{"compound": "Ba4MgSn3O12", "space_group": "Im-3m", "method": "r2SCAN", "total ms (with SOC) [μB per formula unit]": 2.00}
{"compound": "RuTiSrP2", "space_group": "#119", "method": "r2SCAN", "remark": "metallic, and in good metals electrons carry most of the heat", "bulk modulus divided by modulus of rigidity": 2.99, "longitudinal sound velocity [km s⁻¹]": 4.97, "transverse acoustic velocity [km s⁻¹]": 2.39, "vm [km s⁻¹]": 2.69, "Debye temperature TD [K]": 299, "κph,min [W/(m·K)]": 0.76}
{"compound": "BaSb2Se4", "space_group": "#63", "method": "HSE06", "calculated smallest direct gap [eV]": 0.41, "calculated band gap including spin-orbit coupling [eV]": 0.27, "calculated minimum direct band gap with spin-orbit coupling [eV]": 0.27}
{"compound": "CdS (cadmium(II) sulfide)", "space_group": "#136", "method": "r2SCAN with spin–orbit coupling", "valence-band spin-splitting energy [meV]": 0.00, "valence-band linear Rashba/Dresselhaus spin-splitting coefficient [eV Å]": 0.00, "conduction-band spin splitting [meV]": 0.00, "linear spin-splitting coefficient of the conduction band [eV Å]": 0.00}
{"compound": "Pd4MgSr2Sb3", "space_group": "#115", "method": "r2SCAN", "bulk modulus K [GPa]": 80}
{"compound": "InAuPdMg", "space_group": "#216", "method": "r2SCAN", "absorption cross section per particle volume (C_abs/V) for a small sphere immersed in water, 400 to 700 nm [μm²/μm³]": 23, "absorption cross section per particle volume (C_abs/V) for a small sphere immersed in water, 700 to 1350 nm [μm²/μm³]": 1.9}
{"compound": "AlY3O6", "space_group": "#36", "method": "r2SCAN", "elastic stiffness C44 [GPa]": 65.2, "elastic stiffness C55 [GPa]": 58.6, "elastic stiffness C66 [GPa]": 52.8}
{"compound": "C21H21OP", "space_group": "#146", "method": "r2SCAN+rVV10", "energy above the hull (EAH) [meV per atom]": 124, "cohesive energy per atom [eV/atom]": 5.04, "volumetric mass density [g/cm3]": 1.29}